HSE06 run on CuAlGe2As4 (I-4, tetragonal) finished: calculated least direct gap = 0.95 eV, density = 5.00 g/cm³, energy above competing phases = -2 meV/atom
HSE06+D3 run on PbBiTe2I (P2_1/m, monoclinic) finished: calculated least direct gap = 0.52 eV, density = 7.58 g/cm³, energy above competing phases = 52 meV/atom